{"compound": "amorphous HfO2 with 6.7 OH per nm²", "system": "reaction [C11H19O2]* + HfCp(NMe2)3 → NMe2* + [C11H19O2]Hf(C5H5)(NMe2)2* (HfCp(NMe2)3 = (cyclopentadienyl)tris(dimethylamido)hafnium) at a full inhibitor layer of 2,2,6,6-tetramethyl-3,5-heptanedione (enol) (bound by Hthd + OH* → C11H19O2* + H2O; 1.7 per nm²), less one molecule per cell,, 1.19 nm² cell", "method": "HSE06-D3(BJ)//r²SCAN+rVV10", "remark": "not checked against measurements; from a constrained structure, not a true saddle; one patch of a glass that a learned potential made", "transition-state energy (relative to the separated reactants) [eV]": 1.48, "activation barrier (from the adsorbed state) [eV]": 2.82}
{"compound": "O-terminated TiN(111) with 1 ML O on the sites of the next N layer and H on 1/3 of the O atoms", "system": "reaction O-[C5H13O2Si]* + Hf(NMe2)4 → O-Hf(NMe2)3* + [C5H13O2Si]NMe2 (Hf(NMe2)4 = tetrakis(dimethylamido)hafnium) at a full inhibitor layer of trimethoxy(propyl)silane (bound by Si(nPr)(OMe)3 + H* → SiC5H13O2* + CH4O; 1.8 per nm²), 1.62 nm² periodic slab model", "method": "optB88-vdW//r²SCAN+rVV10", "remark": "not checked against measurements; from a constrained structure, not a true saddle; other bonds change too", "transition-state energy (relative to the separated reactants) [eV]": 3.41, "activation barrier (from the adsorbed state) [eV]": 4.63}
{"compound": "amorphous SiC:H dielectric whose H atomic fraction is 42% (represented by Si40C44H60)", "system": "reaction Si-H + H2 → Si-H + H2 of one molecule with one Si-H bond, one representative site, reacting bond 1.48 Å, attacked Si coordinated by H (1.48 Å) and 3 C (1.84, 1.88, 1.95 Å), leaving H by 1 Si", "method": "r²SCAN on r²SCAN+rVV10 geometries", "remark": "barely checked against measurements; the glass is a bond-switching model; other bonds change too; probably about 0.2 eV too low, to judge by coupled cluster on molecules", "transition-state energy (relative to the free gas and the empty glass) [eV]": 2.89, "activation barrier (from the molecule's lowest state beside the bond) [eV]": 2.71}
{"compound": "bare ruthenium(0001)", "system": "reaction MoCl5 → MoCl4* + Cl* at a full inhibitor layer of butanal (bound by butanal → C4H7O* + ½ H2; 3.8 per nm²), less one molecule per cell,, 1.57 nm² periodic slab model", "method": "rev-vdW-DF2//r²SCAN+rVV10", "remark": "not checked against measurements; from a constrained structure, not a true saddle; the inhibitors move aside, over an unknown barrier", "transition-state energy (relative to the separated reactants) [eV]": -3.45, "activation barrier (from the adsorbed state) [eV]": 0.18, "shift of the transition-state energy by the inhibitor (inhibited less uninhibited surface, each at its best site) [eV]": 1.63}
{"compound": "borophosphosilicate glass (Si28B6P4O75, B:P:Si = 3:2:14)", "system": "reaction B-O + H2O → B-OH + H-O of one molecule with one B-O bond, at a representative 1.35 Å B–O bond, attacked B coordinated by 3 O, leaving O by 1 B and 1 Si, B–O–Si angle 142°", "method": "r²SCAN+rVV10", "remark": "barely checked against measurements; the glass is a bond-switching model; probably about 0.2 eV too low, to judge by coupled cluster on molecules", "transition-state energy (relative to the free gas and the empty glass) [eV]": 0.70, "activation barrier (from the molecule's lowest state beside the bond) [eV]": 1.28}
{"compound": "amorphous SiO2 surface with an OH density of 4.1 nm⁻²", "system": "reaction [C4H7O2]* + Ru(EtCp)2 → EtCp* + [C4H7O2]Ru(EtCp) (Ru(EtCp)2 = bis(ethylcyclopentadienyl)ruthenium) at a full inhibitor layer of butanoic acid (bound by nPrCOOH + OH* → C4H7O2* + H2O; 3.4 per nm²), 1.45 nm² periodic slab model", "method": "HSE06-D3(BJ)//r²SCAN+rVV10", "remark": "not checked against measurements; a higher saddle may lie on the way; from a constrained structure, not a true saddle; one patch of a glass that a learned potential made; the slab has a lower form", "transition-state energy (relative to the separated reactants) [eV]": 3.48, "activation barrier (from the adsorbed state) [eV]": 4.38}
{"compound": "hydrogenated amorphous silicon carbonitride (a-SiCN:H, 39 at.% H, Si36N22C28H54 cell)", "system": "reaction Si-H + HF → Si-F + H2 of one molecule with one Si-H bond, at one 1.5 Å bond picked for a low product, with the attacked Si bonded to 1 H, 2 N and 1 C, and the leaving H to 1 Si", "method": "PBE0-D3(BJ) on r²SCAN+rVV10 geometries", "remark": "barely checked against measurements; the glass is a bond-switching model; probably about 0.2 eV too low, to judge by coupled cluster on molecules", "transition-state energy (relative to the free gas and the empty glass) [eV]": 1.13, "activation barrier (from the molecule's lowest state beside the bond) [eV]": 1.49}
{"compound": "amorphous Si3N4 with 4.3 NH2 and 4.3 NH per nm²", "system": "reaction N-H* + Ru(tmm)(CO)3 → N-Ru(CO)3(tmm·H)* (Ru(tmm)(CO)3 = tricarbonyl(trimethylenemethane)ruthenium) at a full inhibitor layer of benzoic acid (bound by PhCOOH + NH2* → C7H5O2* + NH3; 4.3 per nm²), 1.16 nm² cell", "method": "HSE06-D3(BJ)//r²SCAN+rVV10", "remark": "not checked against measurements; from a constrained structure, not a true saddle; its edge-sharing tetrahedra may be unusually reactive; one patch of a glass that a learned potential made; the slab has a lower form", "transition-state energy (relative to the separated reactants) [eV]": 4.79, "activation barrier (from the adsorbed state) [eV]": 5.33, "shift of the transition-state energy by the inhibitor (inhibited less uninhibited surface, each at its best site) [eV]": 4.44}
{"compound": "amorphous TiO2 surface with an OH density of 4.1 nm⁻²", "system": "reaction O-H* + MoO2Cl2 → O-MoO2Cl* + HCl at a full inhibitor layer of butylphosphonic acid (bound by BuPO3H2 + OH* → PC4H10O3* + H2O; 3.4 per nm²), less one molecule per cell,, 1.46 nm² periodic slab model", "method": "r²SCAN+rVV10", "remark": "not checked against measurements; a lower path may exist; an unconfirmed saddle; one patch of a glass that a learned potential made; the reference layer relaxed to a lower form", "transition-state energy (relative to the separated reactants) [eV]": 0.42, "activation barrier (from the adsorbed state) [eV]": 1.30, "shift of the transition-state energy by the inhibitor (inhibited less uninhibited surface, each at its best site) [eV]": 1.29}
{"compound": "bare Cu(111)", "system": "reaction SiH2I2 → SiH2I* + I* at a full inhibitor layer of aniline (bound by aniline → C6H6N* + ½ H2; 5.4 per nm²), 1.48 nm² cell", "method": "rev-vdW-DF2//r²SCAN+rVV10", "remark": "not checked against measurements; from a constrained structure, not a true saddle", "transition-state energy (relative to the separated reactants) [eV]": 3.04, "activation barrier (from the adsorbed state) [eV]": 3.34}
{"compound": "bare molybdenum(110)", "system": "reaction Mo(C6H6)2 → C12H11Mo* + H* (by C-H scission) at a full inhibitor layer of bis(dimethylamino)dimethylsilane (bound by SiMe2(NMe2)2 → SiC6H17N2* + ½ H2; 2.0 per nm²), 1.54 nm² periodic slab model", "method": "optB88-vdW//r²SCAN+rVV10", "remark": "not checked against measurements; a structure isn't fully relaxed; an unconfirmed saddle; the inhibitors move aside, over an unknown barrier", "transition-state energy (relative to the separated reactants) [eV]": 1.25, "shift of the transition-state energy by the inhibitor (inhibited less uninhibited surface, each at its best site) [eV]": 3.88}
{"compound": "hydroxylated α-Al2O3(0001), with 15.3 bridging OH per nm²", "system": "reaction O-H* + Si2Cl6 → O-Si(SiCl3)Cl2* + HCl (first ligand exchange; SiCl3 = trichlorosilyl), 1.37 nm² cell", "method": "rev-vdW-DF2//r²SCAN+rVV10", "remark": "r2SCAN+rVV10 missed its lab check on barriers", "transition-state energy (relative to the separated reactants) [eV]": 0.20}
{"compound": "Si32C16O48H32 model of organosilicate glass (SiCOH) in which one bridge in four is CH2", "system": "reaction Si-C + NH3 → Si-NH2 + H-C of one molecule with one Si-C bond, a single typical 1.85 Å bond between the attacked Si (bound to 2 O, 2 C) and the leaving C (bound to 2 H, 2 Si, angles to the bond 110°, 110°, 111°)", "method": "rev-vdW-DF2 on r²SCAN+rVV10 geometries", "remark": "barely checked against measurements; the glass is a bond-switching model; probably about 0.2 eV too low, to judge by coupled cluster on molecules", "transition-state energy (relative to the free gas and the empty glass) [eV]": 2.21, "activation barrier (from the molecule's lowest state beside the bond) [eV]": 2.71}
{"compound": "a-SiBCN (8 at.% H, Si28B24N54C8H10 supercell)", "system": "reaction B-C + H2 → B-H + H-C of one molecule with one B-C bond, single representative site, B-C length 1.57 Å, attacked B coordination 2 N + 1 C, leaving C coordination 2 B + 2 Si, angles at C of 108, 113 and 114 deg to the bond", "method": "PBE0-D3(BJ) on r²SCAN+rVV10 geometries", "remark": "barely checked against measurements; the glass is a bond-switching model; other bonds change too; this glass's gap and easiest reactions may be those of defects; probably about 0.2 eV too low, to judge by coupled cluster on molecules", "transition-state energy (relative to the free gas and the empty glass) [eV]": 1.84, "activation barrier (from the molecule's lowest state beside the bond) [eV]": 1.56}
{"compound": "bare tungsten(110)", "system": "reaction Hf(NEtMe)4 → C12H31HfN4* + H* (by C-H scission; Hf(NEtMe)4 = tetrakis(ethylmethylamido)hafnium) at a full inhibitor layer of trimethoxy(propyl)silane (bound by Si(nPr)(OMe)3 → SiC5H13O2* + CH2O* + ½ H2; 2.0 per nm²), less one molecule per cell,, 1.48 nm² periodic slab model", "method": "r²SCAN+rVV10", "remark": "not checked against measurements; an unconfirmed saddle; the reference layer relaxed to a lower form", "transition-state energy (relative to the separated reactants) [eV]": -0.79, "activation barrier (from the adsorbed state) [eV]": 0.58, "shift of the transition-state energy by the inhibitor (inhibited less uninhibited surface, each at its best site) [eV]": 2.62}
{"compound": "amorphous Ta2O5 surface with an OH density of 4.7 nm⁻²", "system": "reaction Ru(tmm)(CO)3 → Ru(tmm)(CO)2* + CO (Ru(tmm)(CO)3 = tricarbonyl(trimethylenemethane)ruthenium) at a full inhibitor layer of (dimethylamino)trimethylsilane (bound by SiMe3(NMe2) + H* → SiC3H9* + C2H7N; 3.9 per nm²), 1.27 nm² periodic slab model", "method": "HSE06-D3(BJ)//r²SCAN+rVV10", "remark": "not checked against measurements; from a constrained structure, not a true saddle; one patch of a glass that a learned potential made; the slab has a lower form", "transition-state energy (relative to the separated reactants) [eV]": 5.61, "activation barrier (from the adsorbed state) [eV]": 6.18, "shift of the transition-state energy by the inhibitor (inhibited less uninhibited surface, each at its best site) [eV]": 4.96}
{"compound": "bare cobalt(0001)", "system": "reaction [C5H14NSi]* + Ru(EtCp)2 → EtCp* + [C5H14NSi]Ru(EtCp)* (Ru(EtCp)2 = bis(ethylcyclopentadienyl)ruthenium) at a full inhibitor layer of (dimethylamino)trimethylsilane (bound by SiMe3(NMe2) → SiC5H14N* + ½ H2; 2.0 per nm²), 1.47 nm² periodic slab model", "method": "rev-vdW-DF2//r²SCAN+rVV10", "remark": "not checked against measurements; a structure isn't fully relaxed; from a constrained structure, not a true saddle", "transition-state energy (relative to the separated reactants) [eV]": 2.17, "activation barrier (from the adsorbed state) [eV]": 2.96}
{"compound": "hydroxylated monoclinic ZrO2 (-111) surface with a bridging OH density of 4.5 nm⁻²", "system": "reaction O-H* + MoO2Cl2 → O-MoO2Cl* + HCl at a full inhibitor layer of butylphosphonic acid (bound by BuPO3H2 + OH* → PC4H10O3* + H2O; 4.5 per nm²), 1.33 nm² periodic slab model", "method": "rev-vdW-DF2//r²SCAN+rVV10", "remark": "not checked against measurements; from a constrained structure, not a true saddle; the reference layer relaxed to a lower form", "transition-state energy (relative to the separated reactants) [eV]": 3.12, "activation barrier (from the adsorbed state) [eV]": 3.56, "shift of the transition-state energy by the inhibitor (inhibited less uninhibited surface, each at its best site) [eV]": 4.83}
{"compound": "a-MoO3 surface (4.1 OH nm⁻²) representing the native oxide of molybdenum", "system": "reaction Ru(EtCp)2 → C14H17Ru* + H* (by C-H scission; Ru(EtCp)2 = bis(ethylcyclopentadienyl)ruthenium), 1.46 nm² periodic slab model", "method": "rev-vdW-DF2//r²SCAN+rVV10", "remark": "r2SCAN+rVV10 missed its lab check on barriers; a lower path may exist; one patch of a glass that a learned potential made", "transition-state energy (relative to the separated reactants) [eV]": 0.26}
{"compound": "w-CoO(0001) with a bridging OH density of 5.7 × 10¹⁴ cm⁻² (Co native oxide model)", "system": "reaction O-H* + Ru(EtCp)2 → O-Ru(EtCp)* + EtCpH (Ru(EtCp)2 = bis(ethylcyclopentadienyl)ruthenium) at a full inhibitor layer of aniline (bound by aniline + OH* → C6H6N* + H2O; 3.6 per nm²), 1.40 nm² periodic slab model", "method": "optB88-vdW//r²SCAN+rVV10", "remark": "not checked against measurements; a higher saddle may lie on the way; an unconfirmed saddle; other bonds change too; this method nearly closes the oxide's gap", "transition-state energy (relative to the separated reactants) [eV]": 2.06, "activation barrier (from the adsorbed state) [eV]": 3.03, "shift of the transition-state energy by the inhibitor (inhibited less uninhibited surface, each at its best site) [eV]": 1.43}
{"compound": "amorphous Si36O75H6 cell representing SiO2 with one OH per six silicon atoms", "system": "reaction Si-O + H2O → Si-OH + H-O of one molecule with one Si-O bond, at a typical Si–O–Si linkage of 131°, breaking bond 1.62 Å, target Si bonded to 4 O, leaving O to 2 Si", "method": "rev-vdW-DF2 on r²SCAN+rVV10 geometries", "remark": "barely checked against measurements; the glass is a bond-switching model; probably about 0.2 eV too low, to judge by coupled cluster on molecules", "transition-state energy (relative to the free gas and the empty glass) [eV]": 1.15, "activation barrier (from the molecule's lowest state beside the bond) [eV]": 1.41}
{"compound": "a-SiOCN (11 at.% H, Si40O40N18C10H14 supercell)", "system": "reaction Si-O + NH3 → Si-NH2 + H-O of one molecule with one Si-O bond, 3 typical bonds, averaged", "method": "r²SCAN on r²SCAN+rVV10 geometries", "remark": "barely checked against measurements; the glass is a bond-switching model; probably about 0.2 eV too low, to judge by coupled cluster on molecules; at some sites the attacked bond doesn't fully break; at some sites the search may have missed a lower form", "transition-state energy (relative to the free gas and the empty glass) [eV]": 2.43, "activation barrier (from the molecule's lowest state beside the bond) [eV]": 2.77}
{"compound": "pristine (100) surface of TiC", "system": "reaction HfCl4 → HfCl3* + Cl* at a full inhibitor layer of butanethiol (bound by BuSH → C4H9S* + H*; 2.5 per nm²), less one molecule per cell,, 1.21 nm² periodic slab model", "method": "optB88-vdW//r²SCAN+rVV10", "remark": "not checked against measurements", "transition-state energy (relative to the separated reactants) [eV]": -1.73, "activation barrier (from the adsorbed state) [eV]": 1.13, "shift of the transition-state energy by the inhibitor (inhibited less uninhibited surface, each at its best site) [eV]": -0.64, "reaction energy (from the separated reactants to the adsorbed products) [eV]": -1.79}